Simulation summary

In3Ga5N5As3 (space group Pm)
functional: r2SCAN-L
near-Fermi-level density of states (DOS, window half-width ≈ 0.4 eV): 0.196 states/eV per atom

CoPb2 intermetallic (space group Fddd)
functional: DFT-PBEsol
near-Fermi-level density of states (DOS, window half-width ≈ 0.4 eV): 0.924 states/eV per atom
electron spin polarization in an energy window around EF: -11.84 %
maximum spin magnetic moment on a single atom: 0.312 μB

MgMnCu4Cd2 intermetallic (space group P4/mmm)
functional: DFT-PBEsol
near-Fermi-level density of states (DOS, window half-width ≈ 0.4 eV): 0.376 states/eV per atom
maximum spin magnetic moment on a single atom: 3.627 μB

MnGa2Al6 intermetallic (space group P-62m), P-62m ordering, 67% unlike pairs
functional: SOGGA
remark: not the ground state; doubtful
near-Fermi-level density of states (DOS, window half-width ≈ 0.4 eV): 0.446 states/eV per atom
E − E(P-62m order, 0% unlike pairs): 82.30 meV/atom

Mo2ReSnS8 (space group Amm2)
functional: r2SCAN+D3(BJ)
near-Fermi-level density of states (DOS, window half-width ≈ 0.4 eV): 0.276 states/eV per atom

C12H12Br2Cl2AgN2 (space group P-1)
functional: r2SCAN+D4
near-Fermi-level density of states (DOS, window half-width ≈ 0.4 eV): 0.091 states/eV per atom

Fe5Ga7 intermetallic (space group I4mm), constrained to the Fe5Sn7 lattice
functional: MS-PBEl
near-Fermi-level density of states (DOS, window half-width ≈ 0.4 eV): 0.510 states/eV per atom
electron spin polarization in an energy window around EF: -25.89 %
maximum spin magnetic moment on a single atom: 2.824 μB

Ta3O8 (space group Pmma), +0.75% uniaxial strain along [010]
functional: HSEsol
near-Fermi-level density of states (DOS, window half-width ≈ 0.4 eV): 0.314 states/eV per atom
strain energy per atom: 1.503 meV/atom
axial stress under uniaxial loading (tensile positive): 4.717 GPa

Sc6PSb5 (space group C2/m)
functional: vdW-DF-C09
near-Fermi-level density of states (DOS, window half-width ≈ 0.4 eV): 0.221 states/eV per atom

RhSn4 intermetallic (space group P3_121), at a pressure of 0.5 GPa
functional: hybrid DFT (HSE06)
near-Fermi-level density of states (DOS, window half-width ≈ 0.4 eV): 0.245 states/eV per atom

Mo3Co4Ni5 (space group P4/mmm), -0.75% uniaxial strain along [110]
functional: DFT (r2SCAN)
near-Fermi-level density of states (DOS, window half-width ≈ 0.4 eV): 1.264 states/eV per atom
strain energy per atom: 0.593 meV/atom
axial stress under uniaxial loading (tensile positive): -2.213 GPa

HfSc3Zn8 intermetallic (space group P3m1)
functional: DFT (r2SCAN)
near-Fermi-level density of states (DOS, window half-width ≈ 0.4 eV): 0.753 states/eV per atom